Calculated properties

| formula | case | theory | remark | σ_peak (O K-edge absorption, 1st of 3 peaks) [Mb] | O K-edge absorption cross section at the 2nd of 3 peaks [Mb] | maximum cross-section of the 3rd of 3 peaks in the O K-edge absorption spectrum [Mb] |
|---|---|---|---|---|---|---|
| glassy InGaZnO4 | O atom (neighbours Ga at 1.88 Å (which has 4 O), Zn at 2.04 Å (4 O), Zn at 2.04 Å (5 O), In at 2.14 Å (5 O)), defect-free, quenched sample 6, 1 eV broadening, energy scale calibrated to ZnO's measured peak | LAK with a full core hole on r2SCAN geometries | not checked against measurements; a learned potential made the glass | 1.14 | 0.85 | 0.35 |